{"formula": "reconstructed F-terminated a-HfO2 surface", "case": "recoil ejection of HfF from the surface, Hf at z_top − 3.49 Å (z_top = highest atom), HfF kicked as one unit along the outward normal with its shared ligands, bonded to the surface via 4 Hf-O, 2 Hf-F and 1 F-Hf, A = 1.19 nm², T = 0 K", "xc": "PBEsol on r2SCAN geometries", "remark": "not checked against measurements; a learned potential made the glass", "frozen-geometry removal energy E_rem of neutral HfF [eV]": 21.36}
{"formula": "β-MoSi2", "case": "P at an interstitial site, μi = μi(pure element) for every species", "xc": "HSE", "remark": "an unsure finite-size correction; a lower state may be missing; not checked against measurements", "energy of formation for net charge +1 with the electron chemical potential at the VBM [eV]": 6.85}
{"formula": "zinc-blende InP", "sg": "F-43m", "case": "Au on In's site, in its lowest form at each charge", "xc": "DD-r2SCAN", "V_rel (q = -2, EF = VBM) [Å^3]": -6.5, "relaxation volume for q = -2, EF at the CBM [Å^3]": -34.6, "change in formation energy per unit tensile biaxial strain in the (001) plane for charge state -2 with the Fermi level at the valence band maximum [meV/%]": 26, "dE_f/dε (uniaxial stress ∥ [110], tensile ε > 0, q = -2, EF = E_VBM) [meV/%]": 13}
{"formula": "β-Ga2O3", "sg": "No. 12", "case": "Ca-Ti pair (Ca_Ga–Ti_Ga), charge state 0, at the Ga site coordinated by 6 O at 1.94–2.07 Å", "xc": "r²SCAN", "Bader effective charge of an individual O atom at a distance of 1.3 Å from the defect center [e]": -1.21, "Bader effective charge of an individual O atom at a distance of 1.5 Å from the defect center [e]": -1.30, "Bader effective charge of an individual O atom at a distance of 2.5 Å from the defect center [e]": -1.27, "⟨q_Bader⟩ over 2 O atoms at 2.6 Å from the defect centre [e]": -1.31, "Bader effective charge of an individual O atom at a distance of 2.7 Å from the defect center [e]": -1.33, "Bader effective charge of an individual O atom at a distance of 3.3 Å from the defect center [e]": -1.25}
{"formula": "TiN(111) capped by a complete O layer occupying the sites the next N layer would take, one O in three bearing H", "case": "band of the antisymmetric Ti-O stretch of OH bonded to three Ti (8 modes per cell), supercell cross-section 0.9 nm²", "xc": "r2SCAN+rVV10", "remark": "an idealized termination", "mean internuclear distance r of the bonds taking part in the stretch [Å]": 2.130, "bond-projected interatomic force constant in Cartesian coordinates [eV/Å²]": 3.4}
{"formula": "shorted MIM capacitor with a wurtzite Al0.67Sc0.33N(0001) dielectric and Mo(110) electrodes", "case": "8 cation planes thick, ordered alloy with zigzag chains of the rarer cation, bcc Mo strained to fit the film, single domain, with Si in place of all the outermost cations at its top interface, polarized away from the top interface", "xc": "r2SCAN+rVV10", "remark": "the same calculation in HSE06 missed its lab check; an interface reacted", "conduction-band offset from the electrode Fermi level (P away from the interface) [eV]": 0.83, "Schottky barrier for electrons ΦBn (P toward the contact) [eV]": 1.35, "hole Schottky barrier height with polarization pointing away from the interface [eV]": 2.35, "Φp (P pointing toward the interface) [eV]": 1.83}
{"formula": "TaN", "sg": "No. 187", "case": "interstitial I diffusion, direction of highest diffusivity, parallel to the (001) plane, at equilibrium I replaces one N and pushes it off its site", "xc": "RPBE + harmonic transition-state theory on rescaled r2SCAN geometries and vibrations", "remark": "not checked against measurements; the small cell strains the interstitial, raising its energy; the small cell strains the saddle, raising its energy; one saddle of the network is mostly a move of host atoms, with an assumed prefactor; a lower path may have been missed; most of the impurity would be trapped at vacancies, so a measured diffusivity would be lower", "log10 of the diffusion coefficient in m²/s at 100 °C": -77.1, "log10 of the diffusion coefficient in m²/s at 400 °C": -45.7, "log10 of the diffusion coefficient in m²/s at 800 °C": -31.2, "effective activation energy of diffusivity, −kB d(ln D)/d(1/T), at 400 °C [eV]": 5.20, "log10 of the diffusion pre-exponential factor D0 (m²/s) at 400 °C": -6.8}
{"formula": "α-cristobalite SiO2(101) with 4.9 single silanols per nm²", "case": "band of the Hf-O stretch of OH bonded to Hf (mixed with the bend of OH bonded to Hf; the 3rd highest in wavenumber of 3 such; 2 modes per cell) at the reacting site before the step Hf-O-H* + ZnEt2 → Hf-O-ZnEt* + C2H6 (earlier: HfCl4 binds at O-H and loses Cl as HCl, then H2O replaces the grafted group's Cl with OH, releasing HCl (three times)), 1.6 nm² cell", "xc": "r2SCAN+rVV10", "remark": "such values missed their lab check in r2SCAN+rVV10", "lowest harmonic frequency in the band [cm^-1]": 536, "ν̃_harm of the band's highest-wavenumber component [cm^-1]": 552, "ν̃_harm (E ⊥ surface) [cm^-1]": 538, "harmonic frequency ω as probed by a surface-parallel IR field [cm^-1]": 546}
{"formula": "ordered In0.125Al0.875N", "sg": "No. 8", "case": "Au replacing In, chemically ordered alloy", "xc": "DD-RSH-CAM", "d_min(Au–N), q = -1 [Å]": 2.15, "displacement of Au from the lattice site in charge state -1 [Å]": 0.12, "d_min(Au–N), q = -2 [Å]": 2.15, "displacement of Au from the lattice site in charge state -2 [Å]": 0.30}
{"formula": "SiO2/Si(001) under 1.5% biaxial compressive strain", "case": "O atom (bonded to 2 Si at 1.59 Å with an angle of 164°; 5.7 Å from the defect's centre; 5.9 Å into the amorphous SiO2 from the other interface) at interstitial H (charge +1; 4.8 Å into the amorphous SiO2 from the interface) in a stack", "xc": "PBEsol ΔSCF on HSE06 geometries", "remark": "atoms' shifts narrowly missed their lab check; one small model of the interface", "O 1s BE shift vs. the same atom without the defect [eV]": 0.52, "initial-state O 1s binding energy shift relative to the same atom in the defect-free structure [eV]": 0.54, "final-state component of the O 1s CLS vs. the same atom in the defect-free cell [eV]": -0.02}
{"formula": "fully H-terminated diamond(111) (1 ML, one H per top-layer C)", "case": "etch step (*C)3CH + HCl(g) → (*C)3CCl + H2(g) (HCl replacing H), supercell cross-section 0.88 nm²", "xc": "r2SCAN+rVV10", "remark": "this method missed its lab check on barriers; the saddle may be that of another motion", "reaction barrier measured from the adsorbed initial state [eV]": 2.84, "relative TS energy (separated reactants = 0) [eV]": 2.69, "backward activation energy Ea,b (adsorbed products as reference) [eV]": 2.13, "overall Ea (max. rise from any state to a later one, incl. desorption) [eV]": 2.84}
{"formula": "clean monoclinic ZrO2(-111) surface", "case": "band of the Hf-Cl stretch of Cl bonded to Hf (one mode per cell) at the reacting site after the step HfCl4 → HfCl3* + Cl*, supercell cross-section 1.3 nm²", "xc": "rev-vdW-DF2", "remark": "such values missed their lab check in r2SCAN+rVV10; the product may have lower forms; less sure, as it couples to atoms that were held", "harmonic frequency ω [cm^-1]": 385}
{"formula": "wurtzite GaN", "sg": "P63mc", "case": "Ge on Ga's site next to Mn on Ga's site, charge 0, spin 5/2, about C1 symmetry, nucleus: Ga with 4 N at 1.91 to 1.96 Å, 3.17 Å from the atom with the most spin", "xc": "PBEsol on HSE06 geometries", "remark": "the isotropic part lacks core polarization", "A_iso(⁶⁹Ga) [MHz]": 12.1, "anisotropic part (A∥ − a_iso)/2 of the ⁶⁹Ga hyperfine interaction [MHz]": 0.65}
{"formula": "elementary step SiCl3N(C(CH3)(NCH3))(CH3)* → Cl* + SiCl2N(C(CH3)(NCH3))(CH3)* on Sc/Si-terminated ScSi(010), axis setting c < a < b", "xc": "harmonic transition-state theory on optB88-vdW//rev-vdW-DF2", "remark": "the same calculation in rev-vdW-DF2 missed its lab check on barriers; no saddle, as the path falls straight to the products; a reactant or product has no intact minimum", "common logarithm of the rate constant of the back reaction in s⁻¹ per site, at 300 °C and unit coverages": -9.2}
{"formula": "amorphous InGaO_x (In/Ga = 3/1)", "case": "H atom (of a hydroxyl; nearest O at 0.986 and 2.05 Å; its O has Ga at 1.97 Å (which has 4 O), In at 2.34 Å (5 O), In at 2.64 Å (6 O)) at an O vacancy holding two H (charge +2; as one H on metal and a hydroxyl; the missing O was bonded to 2 In and 2 Ga; nearest metals Ga at 1.8 Å, In at 2.4 Å, Ga at 2.4 Å, In at 2.4 Å and Ga at 3.4 Å)", "xc": "HSE06 on r2SCAN geometries", "remark": "such values missed their lab check, which had only other elements; a learned potential made the glass", "NQCC C_Q for ²H [MHz]": 0.238, "ηQ": 0.06}
{"formula": "cubic Sc2O3", "sg": "Ia-3", "case": "Zr on Sc's site next to interstitial H, charge 0, on the Sc site with 6 O at 2.08 to 2.16 Å, atom: Sc with 6 O at 2.07 to 2.22 Å and 1 H at 2.11 Å, 2.1 Å from the defect", "xc": "PBEsol ΔSCF on r2SCAN geometries", "remark": "such values missed their lab check, which had only other elements", "Sc 2p BE shift referenced to the same crystallographic site in the pristine host [eV]": -0.08, "Sc 2p core-level binding energy shift relative to the average over Sc sites in the perfect crystal [eV]": -0.10}
{"formula": "wurtzite CdSe (P6₃mc) in which 2.78% of the Se sites hold Br, a dopant density of 4.9×10²⁰ cm⁻³", "case": "without spin-orbit coupling, r2SCAN+rVV10 cell size and shape kept as before doping, periodically spaced neutral dopants", "xc": "TASK on r2SCAN geometries", "remark": "not checked against measurements", "Fermi level relative to the conduction band minimum of the undoped host at the same electron concentration with a jellium background [eV]": 0.964}
{"formula": "O vacancy with added Cl near the Al2O3/Si(001) interface", "case": "0.2 Å deep in a-Al2O3 from interface 1 (top (001) surface of Si)", "xc": "TASK", "remark": "one site in one model; shallow levels aren't counted", "ground-state charge state in the p-type limit (EF at the Si VBM) [e]": 1, "q(EF = EC), Si [e]": -1}
{"formula": "MoN", "sg": "No. 62", "case": "Ca diffusion by exchange with a vacancy, Mo-site substitution plus Mo vacancy, b < c < a cell convention", "xc": "r²SCAN", "remark": "not checked against measurements; the perfect host can distort, which makes this less sure; a structure wasn't relaxed in its final electronic state; activation energies built on it missed their lab check", "migration energy along [010] [eV]": 3.20, "upper bound on the migration barrier within the (100) plane [eV]": 3.35, "Em (3D), upper bound [eV]": 3.64, "maximum saddle-point energy of the dopant-moving jumps, with the lowest dopant–vacancy pair as zero [eV]": 0.65}
{"formula": "clean Al(111)", "case": "ordered monolayer of the thiol C12H23F3S (R-SH → RS* + ½ H2, R = 12,12,12-trifluorododecyl), 4.15 molecules/nm², 2 per cell", "xc": "rev-vdW-DF2", "remark": "this kind of calculation missed its lab check; such tilts were far too large", "average tilt of the tails away from the perpendicular to the surface [°]": 41}
{"formula": "an As vacancy near the interface of HfO2 on GaAs(110)", "case": "5.0 Å into the GaAs from interface 1, the upper (110) face of GaAs against HfO2, at a site bonded to 4 Ga", "xc": "HSE", "remark": "one site in one model", "M_tot (spin) for charge state +3 [μ_B]": 0.00, "shortest Ga-Ga distance across the vacancy in charge state +3 [Å]": 4.81}
{"formula": "H_Ti defect 0.8 Å beneath the Si/Ti-terminated (210) surface of TiSi", "case": "axes b < c < a, H sits at the side of the vacancy, whose formation is included", "xc": "BEEF-vdW on rescaled rev-vdW-DF2 geometries", "remark": "the same calculation in rev-vdW-DF2 missed its lab check on pure metals", "substitution energy of H for Ti, H from gaseous ½ H2, Ti returned to solid Ti [eV]": 2.74, "solute segregation energy (zero at the corresponding site 5.1 Å deep, negative where this site is more stable) [eV]": -0.70}
{"formula": "amorphous indium gallium zinc oxide with an atomic ratio of In:Ga:Zn = 5:1:6", "case": "Zn atom (neighbours O at 1.92, 1.95, 2.05 and 2.12 Å; nearest metal Zn at 2.80 Å; 2.23 Å from the defect) at interstitial H (charge +1; as a hydroxyl; nearest metals Zn at 2.2 Å, In at 2.5 Å, Zn at 2.5 Å, In at 2.5 Å and In at 2.6 Å)", "xc": "r²SCAN", "remark": "such values missed their lab check; a learned potential made the glass", "C_Q (e²qQ/h) of ⁶⁷Zn [MHz]": 28.7, "ηQ": 0.38}
{"formula": "β-Si3N4(0001) with 6.0 × 10^14 cm⁻² NH2 and 6.0 × 10^14 cm⁻² NH", "case": "etch step (*N)2SiF2 + HF(g) + HF(g) → (*N)SiF3 + *NH + HF(g) (HF breaking the Si-N back bond, with a second HF as the proton's relay; once the site has reacted with 1 HF; the site also has a dative bond to *NH2), 1.50 nm^2 surface supercell", "xc": "rev-vdW-DF2//r2SCAN+rVV10", "remark": "not checked against measurements", "reaction energy at infinite separation of both reactants and products [eV]": -0.49, "reaction energy from the separated reactants to the adsorbed products, before desorption [eV]": -0.97}